1. Rb2PO3F (Pnma): r2SCAN meta-GGA hydrostatic pressure coefficient of the energy gap 152 meV/GPa, calculated derivative of the band gap with respect to ln V -4.45 eV, calculated derivative of the smallest direct gap with respect to ln V -4.45 eV, hydrostatic bulk modulus 29.3 GPa